Simulation summary

We ran r2SCAN meta-GGA on glassy nickel-yttrium (50 at.% Ni and 50 at.% Y) (remark: a learned potential made the glass) and found that its Kubo–Greenwood electrical resistivity at 300 K is 189 μΩ-cm.
When glassy Ti0.32Zr0.26W0.24B0.18 is calculated with r2SCAN meta-GGA (remark: a learned potential made the glass), the Kubo–Greenwood electrical resistivity at 300 K is 180 μΩ-cm.
When glassy W0.58Ta0.37Y0.05 is calculated with r2SCAN meta-GGA (remark: a learned potential made the glass; some cells are partly ordered), the Kubo–Greenwood electrical resistivity at 300 K is 148 μΩ-cm.
When glassy Zr0.5Pt0.35P0.15 is calculated with r2SCAN meta-GGA (remark: a learned potential made the glass), the Kubo–Greenwood electrical resistivity at 300 K is 220 μΩ-cm.
When glassy Mo0.67Si0.33 is calculated with r2SCAN meta-GGA (remark: a learned potential made the glass; some cells are partly ordered), the Kubo–Greenwood electrical resistivity at 300 K is 160 μΩ-cm.
We ran r2SCAN meta-GGA on amorphous W57B31Nb12 (remark: a learned potential made the glass) and found that its Kubo–Greenwood electrical resistivity at 300 K is 171 μΩ-cm.
We ran r2SCAN meta-GGA on glassy Ni0.5B0.33W0.17 (remark: a learned potential made the glass) and found that its Kubo–Greenwood electrical resistivity at 300 K is 168 μΩ-cm.
We ran r2SCAN meta-GGA on glassy W0.77Zr0.13B0.1 (remark: a learned potential made the glass) and found that its Kubo–Greenwood electrical resistivity at 300 K is 156 μΩ-cm.
We ran r2SCAN meta-GGA on glassy Mg0.6Ni0.21Al0.19 (remark: a learned potential made the glass) and found that its Kubo–Greenwood electrical resistivity at 300 K is 92.1 μΩ-cm.
When glassy Zr0.75Ti0.18Si0.07 is calculated with r2SCAN meta-GGA (remark: a learned potential made the glass; some cells are partly ordered), the Kubo–Greenwood electrical resistivity at 300 K is 163 μΩ-cm.
When Ni0.68Ti0.12Ta0.11N0.09 glass is calculated with r2SCAN meta-GGA (remark: a learned potential made the glass), the Kubo–Greenwood electrical resistivity at 300 K is 165 μΩ-cm.
When amorphous W50B40Ta10 is calculated with r2SCAN meta-GGA (remark: a learned potential made the glass), the Kubo–Greenwood electrical resistivity at 300 K is 171 μΩ-cm.
We ran r2SCAN meta-GGA on glassy Mo0.46Ni0.27W0.27 (remark: a learned potential made the glass) and found that its Kubo–Greenwood electrical resistivity at 300 K is 122 μΩ-cm.
We ran r2SCAN meta-GGA on glassy Zr0.74B0.17Si0.09 (remark: a learned potential made the glass) and found that its Kubo–Greenwood electrical resistivity at 300 K is 189 μΩ-cm.
When Zr0.5Mo0.38N0.12 glass is calculated with r2SCAN meta-GGA (remark: a learned potential made the glass; some cells are partly ordered), the Kubo–Greenwood electrical resistivity at 300 K is 157 μΩ-cm.
When glassy Ta0.69Ti0.21Zr0.1 is calculated with r2SCAN meta-GGA (remark: a learned potential made the glass; some cells are partly ordered), the Kubo–Greenwood electrical resistivity at 300 K is 146 μΩ-cm.
We ran r2SCAN meta-GGA on glassy tantalum-phosphorus (80 at.% Ta and 20 at.% P) (remark: a learned potential made the glass) and found that its Kubo–Greenwood electrical resistivity at 300 K is 191 μΩ-cm.
We ran r2SCAN meta-GGA on Ta0.67N0.33 glass (remark: a learned potential made the glass; some cells are partly ordered) and found that its Kubo–Greenwood electrical resistivity at 300 K is 222 μΩ-cm.
When glassy W0.69Y0.31 is calculated with r2SCAN meta-GGA (remark: a learned potential made the glass), the Kubo–Greenwood electrical resistivity at 300 K is 170 μΩ-cm.
When glassy tungsten-carbon (70 at.% W and 30 at.% C) is calculated with r2SCAN meta-GGA (remark: a learned potential made the glass), the Kubo–Greenwood electrical resistivity at 300 K is 158 μΩ-cm.
We ran r2SCAN meta-GGA on glassy hafnium-copper (70 at.% Hf and 30 at.% Cu) (remark: a learned potential made the glass) and found that its Kubo–Greenwood electrical resistivity at 300 K is 182 μΩ-cm.
We ran r2SCAN meta-GGA on tungsten-boron-nitrogen glass (60 at.% W, 20 at.% B and 20 at.% N) (remark: a learned potential made the glass) and found that its Kubo–Greenwood electrical resistivity at 300 K is 200 μΩ-cm.
When amorphous Ti70Zr22Cu8 is calculated with r2SCAN meta-GGA (remark: a learned potential made the glass), the Kubo–Greenwood electrical resistivity at 300 K is 187 μΩ-cm.
We ran r2SCAN meta-GGA on amorphous Zr64Cu36 (remark: a learned potential made the glass) and found that its Kubo–Greenwood electrical resistivity at 300 K is 165 μΩ-cm.